Within Tersoff (force field), Ge5Si3 (R3m) is found to have a cell volume per atom of 22 A^3/atom.
Within GFN1-xTB (tight binding), ZrSi3C4 (Amm2) is found to have a polycrystalline shear modulus in the Voigt-Reuss-Hill approximation of 69.46 GPa, a VRH Young's modulus of 183.8 GPa, a νH of 0.323, a longitudinal sound velocity vl (polycrystalline) of 8.452 km s⁻¹ and a polycrystalline shear wave velocity of 4.319 km s⁻¹.